interstitial In in amorphous CaMgSi<sub>2</sub>O<sub>6</sub>, charge +2, Fermi level at mid-gap, mean over cells' lowest sites; DD-PBE0 on r2SCAN geometries (remark: not checked against measurements; a learned potential made the glass); solution energy relative to a free In atom: -1.56 eV
MoC (space group P-6m2), Mn on C's site; RPBE on r2SCAN geometries (remark: not checked against measurements); heat of solution of manganese (references: bulk Mn, diamond-phase carbon): 4.33 eV